We ran DD-RSH-CAM on a neutral missing O atom (next to 1 B) in Ba$_2$PbB$_6$O$_{12}$ [#148] (supercell size: 42 atoms) and found that its calculated widest gap near the Fermi level is 5.009 eV and its calculated gap between filled and empty levels is 5.009 eV.
We ran hybrid DFT (HSE06) on the (100) face of SrPdP [#109] (thickness t = 6.3 Å) (remark: doubtful: it includes the strain energy of another functional's geometry) and found that its surface energy is 1.08 J/m².
When Cd replacing Zn (next to 4 Mg and 8 Pt) in ordered Mg$_{0.25}$Zn$_{0.75}$Pt [#139] (on 1 of 15 sublattice sites) is calculated with DFT (r2SCAN), the substitution energy is 0.59 eV.
When the (010) face of CdZn$_2$Se$_3$ [#9] (thickness t = 6.1 Å) is calculated with DFT (PBEsol), the surface energy is 0.41 J/m².